{"compound": "Li2BiIrO6", "space_group": "R3", "system": "193Ir Mössbauer spectrum", "method": "DFT-r2SCAN", "quadrupole splitting (Ir) [mm/s]": 0.42, "field gradient Vzz (Ir) [×10²¹ V/m²]": 2.74, "field gradient's asymmetry (Ir)": 0.00}
{"compound": "La2MgIr2", "space_group": "Immm", "system": "193Ir Mössbauer spectrum", "method": "DFT-r2SCAN", "quadrupole splitting (Ir) [mm/s]": -4.66, "field gradient Vzz (Ir) [×10²¹ V/m²]": -27.6, "field gradient's asymmetry (Ir)": 0.78}
{"compound": "Ba2MgIrO6", "space_group": "Fm-3m", "system": "193Ir Mössbauer spectrum", "method": "DFT-r2SCAN", "quadrupole splitting (Ir) [mm/s]": 0.02, "field gradient Vzz (Ir) [×10²¹ V/m²]": 0.162, "field gradient's asymmetry (Ir)": 0.00}
{"compound": "RbAuPo", "space_group": "Pmma", "system": "197Au Mössbauer spectrum", "method": "r²SCAN+rVV10", "quadrupole splitting (Au) [mm/s]": -4.11, "field gradient Vzz (Au) [×10²¹ V/m²]": -36.2, "field gradient's asymmetry (Au)": 0.66}
{"compound": "NiIr3B3", "space_group": "R-3", "system": "193Ir Mössbauer spectrum", "method": "DFT-r2SCAN", "quadrupole splitting (Ir) [mm/s]": 2.47, "field gradient Vzz (Ir) [×10²¹ V/m²]": 14.3, "field gradient's asymmetry (Ir)": 0.86}
{"compound": "Ba7Pd4Au", "space_group": "Cm", "system": "197Au Mössbauer spectrum", "method": "DFT-r2SCAN", "quadrupole splitting (Au) [mm/s]": 0.92, "field gradient Vzz (Au) [×10²¹ V/m²]": 8.37, "field gradient's asymmetry (Au)": 0.45}
{"compound": "IrPtP", "space_group": "P21/c", "system": "193Ir Mössbauer spectrum", "method": "DFT-r2SCAN", "quadrupole splitting (Ir) [mm/s]": 1.61, "field gradient Vzz (Ir) [×10²¹ V/m²]": 9.23, "field gradient's asymmetry (Ir)": 0.91}
{"compound": "Hf2ZrIrAu2Ga3", "space_group": "Amm2", "system": "197Au Mössbauer spectrum", "method": "DFT-r2SCAN", "quadrupole splitting (Au) [mm/s]": -0.91, "field gradient Vzz (Au) [×10²¹ V/m²]": -8.51, "field gradient's asymmetry (Au)": 0.19}
{"compound": "CaAu3In2", "space_group": "P6/mmm", "system": "197Au Mössbauer spectrum", "method": "DFT-r2SCAN", "quadrupole splitting (Au) [mm/s]": 0.67, "field gradient Vzz (Au) [×10²¹ V/m²]": 5.95, "field gradient's asymmetry (Au)": 0.64}
{"compound": "LaIrAuGa2", "space_group": "P4/nmm", "system": "193Ir Mössbauer spectrum", "method": "DFT-r2SCAN", "quadrupole splitting (Ir) [mm/s]": -1.13, "field gradient Vzz (Ir) [×10²¹ V/m²]": -7.34, "field gradient's asymmetry (Ir)": 0.00}
{"compound": "SrIrIn3", "space_group": "Pnma", "system": "193Ir Mössbauer spectrum", "method": "DFT-r2SCAN", "quadrupole splitting (Ir) [mm/s]": 0.62, "field gradient Vzz (Ir) [×10²¹ V/m²]": 3.50, "field gradient's asymmetry (Ir)": 0.98}
{"compound": "Sr2IrAl", "space_group": "R3m", "system": "193Ir Mössbauer spectrum", "method": "r²SCAN+rVV10", "quadrupole splitting (Ir) [mm/s]": 1.36, "field gradient Vzz (Ir) [×10²¹ V/m²]": 8.83, "field gradient's asymmetry (Ir)": 0.00}